formula & space group & case & method & remark & result \\
\hline
clean bixbyite In$_2$O$_3$(111) & - & reaction In(OCH3)* + CH3OH(g) → In(OCH3)2* + H* (on O) at a top In atom (originally bonded to 5 O), A = 1.78 nm² per surface cell & HSE06-D3(BJ)//r2SCAN+rVV10 & not checked against measurements; a state may be metastable & ΔE of ligand uptake -0.79 eV \\
orthorhombic disilicon dinitride oxide & Cmc2$_1$ & O antisite on the N site, μ$_{tot}$(q = -1) = 0 μB, μ$_{tot}$(q = -2) = 1 μB, q = -1 in a metastable atomic configuration & DD-r2SCAN & one charge is never the lowest (negative U); such values missed their lab check & vertical electron photoionization energy of the defect in charge state -2 3.08 eV; vertical optical emission energy, defect to valence band, charge -2 before capture 4.97 eV \\
o-hafnium oxide & Pca2$_1$ & Ta–La defect pair ($\mathrm{Ta_{Hf}}$–$\mathrm{La_{Hf}}$), charge +1, spin 1/2, about C1 symmetry, nucleus: O with 1 O at 2.07 Å and 4 Hf at 2.19 to 2.32 Å, 2.07 Å from the atom with the most spin & r2SCAN on HSE06 geometries & a lower, rearranged state exists; the electron may be partly the host's own; in a test radical the isotropic part was over 25% off the all-electron value & isotropic hyperfine interaction with the oxygen-17 nucleus -85.4 MHz; anisotropic ¹⁷O hyperfine coupling constant b (A∥ = a + 2b) -63.2 MHz \\
bare Ru(0001) & - & band of the W-F stretch of F bonded to W (one mode per cell) at the reacting site before the step WF5* → WF4* + F* (earlier: WF6 dissociates at its bond to F), 1.0 nm² cell & rev-vdW-DF2 & not checked against measurements & IR intensity per cell with the field normal to the surface 49 km/mol \\
RuO$_4$ on Si(111) terminated by one Cl atom per surface Si atom & - & 0.87 intact molecules per nm² & r2SCAN+rVV10 & at best metastable, as a reacted form is lower in r2SCAN+rVV10 & min. nonbonded d(Ru···Cl), Ru in adsorbate, Cl in surface 3.89 Å; largest change in d(Ru–O) from the free to the adsorbed molecule 0.001 Å \\
amorphous multicomponent oxide with In, Ga and Zn cations in a mole ratio of 5:1:6 & - & O atom (bonded to 1 In and 3 Zn at 1.98 to 2.11 Å), undefected host, quenched structure no. 6 & r2SCAN with semicore states & such values missed their lab check; a learned potential made the glass & ¹⁷O C_Q -3.13 MHz \\
amorphous Al2O3 on amorphous In3GaZn2O8 & - & model's 10 O atoms bonded to four Al in the amorphous Al2O3 in a stack & PBEsol on HSE06 geometries & atoms' shifts narrowly missed their lab check; one small model of the interface & average initial-state binding-energy shift ΔE$_B$ of the O 1s level from its mean in the interior of the amorphous Al$_2$O$_3$ 0.36 eV; lower end of the range of initial-state O 1s binding energy shifts from the average line inside the amorphous Al$_2$O$_3$ -0.01 eV; maximum initial-state O 1s core-level shift relative to the mean line inside the amorphous Al$_2$O$_3$ 1.08 eV \\
IrSi & Pnma & Ga on Si's site, rich limits set by the pure elements or spontaneous vacancies, ignoring other compounds & r2SCAN & not checked against measurements & solution energy of Ga under Ir-rich conditions, relative to bulk Ga -0.66 eV; solution energy of Ga under Si-rich conditions, relative to bulk Ga 0.80 eV \\